## gas-phase addition Mo((CH3)3CN)2Cl2 + H2O → Mo((CH3)3CNH)((CH3)3CN)(OH)Cl2
ωB97M-V//ωB97X-D3(BJ) results
remark: not checked against measurements
enthalpy of activation at 298 K (singlet pathway, from separated reactants): 43.5 kJ/mol

## metathesis reaction SiH₂(CH₃)₂ + AlH₃ → SiH₃CH₃ + AlH₂(CH₃) in the gas phase
CCSD(T)//ωB97X-D3(BJ) results
remark: not checked against measurements
enthalpy of activation at 298 K (singlet pathway, from separated reactants): 86.0 kJ/mol